Relaxed structures from a DFT study of Y on Al's site next to a vacancy of O in Al2O3 (R-3c)

They can include metastable forms and reference structures, such as a clean host or a free molecule. Learned potentials proposed many of the starting structures, and made any amorphous part.

A periodic cell (Al75O113Y), relaxed in r2SCAN:
189
Lattice="4.7594 10.9914 -4.332 7.1392 -9.6175 -4.332 -11.8986 -1.3739 -4.332" pbc="T T T"
O -0.731 -1.48 -11.91
O 1.654 0.105 -11.898
O -0.931 1.386 -11.918
Al -0.005 0.013 -11.08
Al -0.001 -2.741 -10.586
Al -2.378 1.38 -10.592
Al 2.373 1.377 -10.594
O -4.026 -1.26 -9.754
O 5.483 -1.25 -9.752
O 5.486 1.268 -9.753
O -1.634 -5.369 -9.738
O -3.837 -4.112 -9.748
O 0.924 -4.118 -9.743
O -1.65 -2.855 -9.748
O 3.104 -2.847 -9.748
O 0.726 -1.257 -9.742
O -1.458 0.007 -9.746
O 3.297 0.006 -9.745
O -4.024 1.265 -9.742
O 0.725 1.266 -9.741
O -1.65 2.861 -9.739
O 3.101 2.859 -9.745
O -3.833 4.121 -9.737
O 0.919 4.122 -9.739
O -1.648 5.383 -9.744
Al -4.751 -5.487 -8.897
Al 0.01 -5.495 -8.898
Al -2.378 -1.373 -8.915
Al 2.376 -1.364 -8.906
Al 7.134 -1.357 -8.909
Al -4.752 2.746 -8.902
Al -0.001 2.75 -8.911
Al 4.753 2.746 -8.911
Al -2.381 6.871 -8.915
Al -4.756 -8.24 -8.491
Al -2.374 -4.119 -8.419
Al 2.358 -4.109 -8.422
Al -4.757 0 -8.428
Al -0.001 -0.001 -8.424
Al 4.759 0.004 -8.428
Al 9.517 0.004 -8.421
Al -2.378 4.126 -8.418
Al 2.379 4.121 -8.42
Al -4.765 8.246 -8.42
O -0.923 -9.615 -7.58
O -3.111 -8.355 -7.582
O -5.482 -6.753 -7.582
O -0.73 -6.756 -7.576
O -3.295 -5.478 -7.562
O 1.459 -5.496 -7.575
O -5.49 -4.23 -7.58
O -0.724 -4.233 -7.577
O 3.985 -4.198 -7.554
O -3.11 -2.639 -7.583
O 1.64 -2.626 -7.58
O 6.391 -2.587 -7.583
O -5.667 -1.382 -7.587
O -0.925 -1.378 -7.588
O 3.829 -1.362 -7.579
O 8.595 -1.374 -7.583
O -3.114 -0.119 -7.594
O 1.644 -0.098 -7.567
O 6.41 -0.095 -7.586
O -5.468 1.489 -7.578
O -0.73 1.488 -7.567
O 4.036 1.483 -7.592
O 8.786 1.489 -7.581
O -3.277 2.748 -7.555
O 1.454 2.746 -7.571
O 6.217 2.749 -7.58
O -5.459 4.019 -7.575
O -0.729 4.008 -7.563
O 4.033 4.01 -7.585
O 8.77 4.014 -7.564
O -7.868 5.615 -7.577
O -3.112 5.616 -7.588
O 1.637 5.59 -7.56
O -5.683 6.872 -7.575
O -0.927 6.878 -7.593
O -3.114 8.139 -7.584
Al -2.381 1.344 -6.753
Al -7.131 -6.872 -6.742
Al -2.387 -6.872 -6.743
Al 2.368 -6.877 -6.732
Al -4.761 -2.753 -6.741
Al -0.006 -2.747 -6.738
Al 4.753 -2.722 -6.731
Al 9.514 -2.75 -6.739
Al -7.119 1.38 -6.742
Al 2.396 1.384 -6.743
Al 7.144 1.378 -6.742
Al -4.751 5.507 -6.735
Al -0.02 5.508 -6.739
Al 4.757 5.489 -6.733
Al -2.388 9.627 -6.742
Al 2.375 -9.622 -6.258
Al -4.759 -5.5 -6.257
Al -0.009 -5.498 -6.251
Al -7.139 -1.375 -6.259
Al -2.39 -1.396 -6.271
Al 2.372 -1.372 -6.257
Al 7.142 -1.364 -6.258
Al 0.004 2.741 -6.265
Al 4.778 2.749 -6.267
Al -2.395 6.898 -6.276
Al 2.374 6.862 -6.25
Al 4.672 -5.436 -6.205
Al -9.467 2.757 -6.227
Al -4.745 2.763 -6.247
Al 7.142 6.865 -6.246
O -1.671 0.089 -5.457
O 3.138 2.63 -5.453
O -1.477 5.535 -5.458
O 3.099 -8.13 -5.416
O 0.913 -6.872 -5.414
O 5.608 -6.809 -5.375
O -1.657 -5.61 -5.407
O 3.063 -5.595 -5.398
O 7.921 -5.559 -5.376
O -8.791 -4.011 -5.416
O -4.035 -4.014 -5.411
O 0.722 -4.015 -5.408
O 5.481 -3.988 -5.41
O -1.466 -2.761 -5.421
O -6.221 -2.749 -5.422
O 3.294 -2.738 -5.405
O -8.789 -1.485 -5.416
O -4.036 -1.493 -5.419
O 0.725 -1.498 -5.419
O 5.49 -1.478 -5.415
O -6.405 0.109 -5.42
O 3.118 0.108 -5.415
O -8.569 1.375 -5.4
O -3.836 1.371 -5.413
O 0.907 1.384 -5.358
O 5.692 1.375 -5.418
O -6.39 2.64 -5.403
O -4.017 4.245 -5.398
O 5.501 4.236 -5.417
O 3.309 5.498 -5.412
O 0.718 6.753 -5.408
O 5.491 6.761 -5.406
O 3.099 8.344 -5.405
O 0.915 9.615 -5.418
O -1.596 2.65 -5.308
O 0.72 4.186 -5.341
Al 4.751 -8.232 -4.57
Al -2.389 -4.128 -4.571
Al 2.364 -4.107 -4.555
Al -0.03 -0.056 -4.572
Al -9.53 -0.001 -4.577
Al -4.78 -0.02 -4.575
Al 4.783 -0.003 -4.573
Al 2.442 4.119 -4.569
Al 4.752 8.245 -4.568
Al -2.37 4.196 -4.535
Al 2.368 -6.866 -4.078
Al -4.764 -2.751 -4.094
Al -0.007 -2.785 -4.084
Al 4.756 -2.744 -4.08
Al -2.447 1.325 -4.116
Al 2.439 1.331 -4.106
Al -7.142 1.375 -4.088
Al -0.065 5.545 -4.089
Al 4.793 5.518 -4.082
O -5.505 -1.269 -3.256
O -3.338 -0.032 -3.256
O -0.867 1.015 -3.278
O 4.075 1.249 -3.256
O -5.489 1.262 -3.251
O 1.937 2.854 -3.272
O 1.644 -5.382 -3.237
O -0.933 -4.146 -3.246
O 3.837 -4.124 -3.245
O -3.118 -2.873 -3.245
O 1.65 -2.866 -3.245
O -0.727 -1.351 -3.238
O 4.028 -1.262 -3.247
O 1.452 -0.002 -3.246
O -3.081 2.861 -3.227
O 3.915 4.172 -3.23
O 1.638 5.362 -3.239
Y -0.097 2.897 -2.831
Al -2.378 -1.389 -2.409
Al 2.375 -1.375 -2.403
Al -0.006 -0.013 -1.899
O 0.922 -1.384 -1.076
O -1.666 -0.122 -1.072
O 0.724 1.446 -1.049
